First-principles data

1. orthorhombic SrMg2CrN4 (Pmn21), T = 600 K: r2SCAN median free path (heat carriers) 23 nm, median speed (heat carriers) 3.2 km/s, median lifetime (heat carriers) 6.5 ps
2. orthorhombic Ba2ScInS5 (Cmc21), T = 600 K: r²SCAN+rVV10 median free path (heat carriers) 15 nm, median speed (heat carriers) 2.2 km/s, median lifetime (heat carriers) 5.7 ps
3. K2Zr(IO3)6 (R-3), at 300 K: r2SCAN median free path (heat carriers) 10 nm, median speed (heat carriers) 1.9 km/s, median lifetime (heat carriers) 4.8 ps
4. triclinic V2O3 (P-1), T = 600 K: r²SCAN+U median free path (heat carriers) 15 nm, median speed (heat carriers) 3.9 km/s, median lifetime (heat carriers) 3.5 ps
5. monoclinic Mg2NiTa2O8 (C2/c), T = 600 K: r²SCAN+U median free path (heat carriers) 17 nm, median speed (heat carriers) 2.8 km/s, median lifetime (heat carriers) 5.9 ps
6. orthorhombic ZnAlCrO4 (Imma), T = 300 K: r²SCAN+U median free path (heat carriers) 150 nm, median speed (heat carriers) 4.2 km/s, median lifetime (heat carriers) 30 ps
7. triclinic MnIn(BO3)2 (P-1), T = 600 K: r²SCAN+U median free path (heat carriers) 19 nm, median speed (heat carriers) 3.5 km/s, median lifetime (heat carriers) 4.5 ps
8. NaNd2OsO6 (P21/c), at 600 K: r2SCAN median free path (heat carriers) 15 nm, median speed (heat carriers) 2.5 km/s, median lifetime (heat carriers) 5.1 ps
9. double perovskite Ba2LuRuO6, T = 300 K: r2SCAN median free path (heat carriers) 25 nm, median speed (heat carriers) 2.8 km/s, median lifetime (heat carriers) 12 ps
10. triclinic Hf3ZrO8 (P-1), T = 300 K: r2SCAN median free path (heat carriers) 46 nm, median speed (heat carriers) 3.1 km/s, median lifetime (heat carriers) 13 ps
11. trigonal CoSnTeO6 (P-31c), T = 300 K: r²SCAN+U median free path (heat carriers) 44 nm, median speed (heat carriers) 3.1 km/s, median lifetime (heat carriers) 12 ps
12. rhombohedral InBS2 (R-3m), T = 300 K: r2SCAN median free path (heat carriers) 2.2 nm, median speed (heat carriers) 1.5 km/s, median lifetime (heat carriers) 1.4 ps
13. cubic Pr3Au3Bi4 (I-43d), T = 300 K: r²SCAN+rVV10 median free path (heat carriers) 56 nm, median speed (heat carriers) 1.7 km/s, median lifetime (heat carriers) 30 ps
14. monoclinic La2MoO6 (P21/c), T = 300 K: r2SCAN median free path (heat carriers) 21 nm, median speed (heat carriers) 2.2 km/s, median lifetime (heat carriers) 7.2 ps
15. MgMnO(PO4) (Cc), at 300 K: r²SCAN+U median free path (heat carriers) 15 nm, median speed (heat carriers) 3.4 km/s, median lifetime (heat carriers) 3.7 ps
16. WTeSe (P-6m2), at 600 K: r²SCAN+rVV10 median free path (heat carriers) 53 nm, median speed (heat carriers) 2.3 km/s, median lifetime (heat carriers) 20 ps